Simulation summary

| Formula | Space group | System | Functional | Remark | Result |
|---|---|---|---|---|---|
| CdPdLa | P-62m | geometry optimized at the r²SCAN level | r²SCAN | - | product ρλ of resistivity and mean free path (constant mean free path, along a) 23.5 ×10⁻¹⁶ Ω m²; product ρλ of resistivity and mean free path (constant mean free path, along c) 12.1 ×10⁻¹⁶ Ω m²; product ρλ of resistivity and mean free path (constant mean free path, from the conductivity's mean over directions) 17.9 ×10⁻¹⁶ Ω m² |
| klockmannite CuSe | P63/mmc | r2SCAN structure | r²SCAN | - | product ρλ of resistivity and mean free path (constant mean free path, along a) 17.7 ×10⁻¹⁶ Ω m²; product ρλ of resistivity and mean free path (constant mean free path, along c) 114 ×10⁻¹⁶ Ω m²; product ρλ of resistivity and mean free path (constant mean free path, from the conductivity's mean over directions) 24.6 ×10⁻¹⁶ Ω m² |
| BiPbPd2 | Cm | geometry optimized at the r²SCAN level, axis convention c < a < b | r2SCAN+SOC | - | product ρλ of resistivity and mean free path (constant mean free path, from the conductivity's mean over directions) 21.4 ×10⁻¹⁶ Ω m² |
| PdLi | P-6m2 | - | RPBE | not checked against measurements | product ρλ of resistivity and mean free path (constant mean free path, along a) 9.38 ×10⁻¹⁶ Ω m²; product ρλ of resistivity and mean free path (constant mean free path, along c) 34.5 ×10⁻¹⁶ Ω m²; product ρλ of resistivity and mean free path (constant mean free path, averaged over directions) 12.4 ×10⁻¹⁶ Ω m² |
| Al2Au3Sr | Pnma | crystal structure from r²SCAN, cell edges b, c, a in order of increasing length | GGA-PBEsol | - | product ρλ of resistivity and mean free path (constant mean free path, along a) 24.7 ×10⁻¹⁶ Ω m²; product ρλ of resistivity and mean free path (constant mean free path, along b) 19.2 ×10⁻¹⁶ Ω m²; product ρλ of resistivity and mean free path (constant mean free path, along c) 21.7 ×10⁻¹⁶ Ω m²; product ρλ of resistivity and mean free path (constant mean free path, from the conductivity's mean over directions) 21.6 ×10⁻¹⁶ Ω m² |
| Sr3Li4Sb4 | Immm | r2SCAN-relaxed structure, a < b < c | HSE | without dispersion, so weakly bound layers or chains may lie too far apart; its Fermi surface is small, so slight doping could change this greatly | product ρλ of resistivity and mean free path (constant mean free path, along a) 449 ×10⁻¹⁶ Ω m²; product ρλ of resistivity and mean free path (constant mean free path, along b) 187 ×10⁻¹⁶ Ω m²; product ρλ of resistivity and mean free path (constant mean free path, along c) 1680 ×10⁻¹⁶ Ω m²; product ρλ of resistivity and mean free path (constant mean free path, from the conductivity's mean over directions) 368 ×10⁻¹⁶ Ω m² |
| LiCu2Si | Fm-3m | r2SCAN structure | GGA-PBEsol | - | product ρλ of resistivity and mean free path (constant mean free path) 9.07 ×10⁻¹⁶ Ω m² |
| SnPtCa | Pnma | r²SCAN geometry, b < a < c setting | r²SCAN | - | product ρλ of resistivity and mean free path (constant mean free path, along a) 31.5 ×10⁻¹⁶ Ω m²; product ρλ of resistivity and mean free path (constant mean free path, along b) 16.7 ×10⁻¹⁶ Ω m²; product ρλ of resistivity and mean free path (constant mean free path, along c) 17.5 ×10⁻¹⁶ Ω m²; product ρλ of resistivity and mean free path (constant mean free path, from the conductivity's mean over directions) 20.1 ×10⁻¹⁶ Ω m² |
| D0a Pt3Nb | - | geometry optimized at the r²SCAN level, axis convention a < c < b | LAK | - | product ρλ of resistivity and mean free path (constant mean free path, along a) 12.9 ×10⁻¹⁶ Ω m²; product ρλ of resistivity and mean free path (constant mean free path, along b) 11.9 ×10⁻¹⁶ Ω m²; product ρλ of resistivity and mean free path (constant mean free path, along c) 27.9 ×10⁻¹⁶ Ω m²; product ρλ of resistivity and mean free path (constant mean free path, from the conductivity's mean over directions) 15.2 ×10⁻¹⁶ Ω m² |
| L10 IrNb | - | - | LAK | not checked against measurements; the lattice has imaginary phonons at 295 K in one or more functionals | product ρλ of resistivity and mean free path (constant mean free path, along a) 5.79 ×10⁻¹⁶ Ω m²; product ρλ of resistivity and mean free path (constant mean free path, along c) 6.38 ×10⁻¹⁶ Ω m²; product ρλ of resistivity and mean free path (constant mean free path, averaged over directions) 5.97 ×10⁻¹⁶ Ω m² |
| PdBaSi | P213 | geometry optimized at the r²SCAN level | r²SCAN | - | product ρλ of resistivity and mean free path (constant mean free path) 46.2 ×10⁻¹⁶ Ω m² |
| SnAl5Ba5 | P-6m2 | geometry optimized at the r²SCAN level | LAK | - | product ρλ of resistivity and mean free path (constant mean free path, along a) 46.5 ×10⁻¹⁶ Ω m²; product ρλ of resistivity and mean free path (constant mean free path, along c) 57.9 ×10⁻¹⁶ Ω m²; product ρλ of resistivity and mean free path (constant mean free path, from the conductivity's mean over directions) 49.7 ×10⁻¹⁶ Ω m² |
| InNi2La | Pmma | r²SCAN geometry, b < a < c setting | r2SCAN+SOC | - | product ρλ of resistivity and mean free path (constant mean free path, along a) 17.5 ×10⁻¹⁶ Ω m²; product ρλ of resistivity and mean free path (constant mean free path, along b) 15.7 ×10⁻¹⁶ Ω m²; product ρλ of resistivity and mean free path (constant mean free path, along c) 21.4 ×10⁻¹⁶ Ω m²; product ρλ of resistivity and mean free path (constant mean free path, from the conductivity's mean over directions) 17.9 ×10⁻¹⁶ Ω m² |
| OsTiP | P-62m | geometry optimized at the r²SCAN level | HSE | - | product ρλ of resistivity and mean free path (constant mean free path, along a) 25.8 ×10⁻¹⁶ Ω m²; product ρλ of resistivity and mean free path (constant mean free path, along c) 12.3 ×10⁻¹⁶ Ω m²; product ρλ of resistivity and mean free path (constant mean free path, from the conductivity's mean over directions) 18.9 ×10⁻¹⁶ Ω m² |
| cubic Laves phase Ir2Y | - | geometry optimized at the r²SCAN level | GGA-PBEsol | - | product ρλ of resistivity and mean free path (constant mean free path) 24.9 ×10⁻¹⁶ Ω m² |
| La2PBr2 | P-3m1 | geometry optimized at the r²SCAN level | r²SCAN | without dispersion, so weakly bound layers or chains may lie too far apart | product ρλ of resistivity and mean free path (constant mean free path, along a) 23.1 ×10⁻¹⁶ Ω m²; product ρλ of resistivity and mean free path (constant mean free path, along c) 2540 ×10⁻¹⁶ Ω m²; product ρλ of resistivity and mean free path (constant mean free path, from the conductivity's mean over directions) 34.5 ×10⁻¹⁶ Ω m² |
| Re2BiO6 | C2/c | crystal structure from r²SCAN, cell edges b, c, a in order of increasing length | r2SCAN+SOC | - | product ρλ of resistivity and mean free path (constant mean free path, from the conductivity's mean over directions) 32.7 ×10⁻¹⁶ Ω m² |
| rock salt HfN | Fm-3m | geometry optimized at the r²SCAN level | HSE | - | product ρλ of resistivity and mean free path (constant mean free path) 6.62 ×10⁻¹⁶ Ω m² |
| La2Pd2Pb | P4/mbm | r2SCAN structure | LAK | - | product ρλ of resistivity and mean free path (constant mean free path, along a) 22.7 ×10⁻¹⁶ Ω m²; product ρλ of resistivity and mean free path (constant mean free path, along c) 18.0 ×10⁻¹⁶ Ω m²; product ρλ of resistivity and mean free path (constant mean free path, from the conductivity's mean over directions) 20.9 ×10⁻¹⁶ Ω m² |
| AlPtCa | Pnma | r²SCAN geometry, b < a < c setting | HSE | - | product ρλ of resistivity and mean free path (constant mean free path, along a) 17.4 ×10⁻¹⁶ Ω m²; product ρλ of resistivity and mean free path (constant mean free path, along b) 10.1 ×10⁻¹⁶ Ω m²; product ρλ of resistivity and mean free path (constant mean free path, along c) 35.4 ×10⁻¹⁶ Ω m²; product ρλ of resistivity and mean free path (constant mean free path, from the conductivity's mean over directions) 16.2 ×10⁻¹⁶ Ω m² |
| L12 AgPt3 | Pm-3m | geometry optimized at the r²SCAN level | GGA-PBEsol | - | product ρλ of resistivity and mean free path (constant mean free path) 6.85 ×10⁻¹⁶ Ω m² |
| LuPd2Si2 | I4/mmm | - | HSE | not checked against measurements | product ρλ of resistivity and mean free path (constant mean free path, along a) 14.7 ×10⁻¹⁶ Ω m²; product ρλ of resistivity and mean free path (constant mean free path, along c) 7.53 ×10⁻¹⁶ Ω m²; product ρλ of resistivity and mean free path (constant mean free path, averaged over directions) 11.1 ×10⁻¹⁶ Ω m² |
| GaPtLi2 | F-43m | geometry optimized at the r²SCAN level | r2SCAN+SOC | - | product ρλ of resistivity and mean free path (constant mean free path) 8.96 ×10⁻¹⁶ Ω m² |
| Zn4Pd13La6 | Im-3m | geometry optimized at the r²SCAN level | GGA-PBEsol | - | product ρλ of resistivity and mean free path (constant mean free path) 28.4 ×10⁻¹⁶ Ω m² |
| Mo3S3Br | R-3 | geometry optimized at the r²SCAN level | HSE | - | product ρλ of resistivity and mean free path (constant mean free path, along a) 37.1 ×10⁻¹⁶ Ω m²; product ρλ of resistivity and mean free path (constant mean free path, along c) 59.2 ×10⁻¹⁶ Ω m²; product ρλ of resistivity and mean free path (constant mean free path, from the conductivity's mean over directions) 42.4 ×10⁻¹⁶ Ω m² |
| ZnAg2Mg | Fm-3m | geometry optimized at the r²SCAN level | GGA-PBEsol | - | product ρλ of resistivity and mean free path (constant mean free path) 8.77 ×10⁻¹⁶ Ω m² |
| NbIr3 | Pm-3m | r2SCAN structure | GGA-PBEsol | - | product ρλ of resistivity and mean free path (constant mean free path) 12.1 ×10⁻¹⁶ Ω m² |
| Ni2Ge | P63/mmc | geometry optimized at the r²SCAN level | r²SCAN | the lattice has imaginary phonons at 295 K in one or more functionals | product ρλ of resistivity and mean free path (constant mean free path, along a) 7.54 ×10⁻¹⁶ Ω m²; product ρλ of resistivity and mean free path (constant mean free path, along c) 11.0 ×10⁻¹⁶ Ω m²; product ρλ of resistivity and mean free path (constant mean free path, from the conductivity's mean over directions) 8.42 ×10⁻¹⁶ Ω m² |
| B2 AlRu | - | - | TASK | not checked against measurements | product ρλ of resistivity and mean free path (constant mean free path) 5.55 ×10⁻¹⁶ Ω m² |
| gamma''-Ni3Nb | - | geometry optimized at the r²SCAN level | r2SCAN+SOC | - | product ρλ of resistivity and mean free path (constant mean free path, along a) 11.9 ×10⁻¹⁶ Ω m²; product ρλ of resistivity and mean free path (constant mean free path, along c) 17.9 ×10⁻¹⁶ Ω m²; product ρλ of resistivity and mean free path (constant mean free path, from the conductivity's mean over directions) 13.4 ×10⁻¹⁶ Ω m² |
| B2 InRh | - | geometry optimized at the r²SCAN level | GGA-PBEsol | the lattice has imaginary phonons at 295 K in one or more functionals | product ρλ of resistivity and mean free path (constant mean free path) 13.0 ×10⁻¹⁶ Ω m² |
| L21 AlScPd2 | - | geometry optimized at the r²SCAN level | r²SCAN | the lattice has imaginary phonons at 295 K in one or more functionals | product ρλ of resistivity and mean free path (constant mean free path) 9.61 ×10⁻¹⁶ Ω m² |